Simulation summary

| Compound | Space group | Case | Theory | Theoretical band gap [eV] |
|---|---|---|---|---|
| SnZrSrBaO6 | #216 | - | HSE03 | 5.77 |
| AlBNSb(11-20) surface | #156 | d_slab = 3.4 Å | r²SCAN | 2.03 |